Simulation summary

DD-PBE0 on HSE06 geometries predicts that a B_C-Ge_Si pair in 4H-SiC (4H, +1 charge state, spin-1, hk configuration (Si on h, C on k), approximate C1 symmetry) (remark: such values missed their lab check; the ground state is unsure; not corrected for spin contamination; values under 150 MHz may be the supercell's) has a ZFS parameter D (spin-spin only) of 2544 MHz and a spin-spin ZFS parameter abs(ESS) of 24 MHz.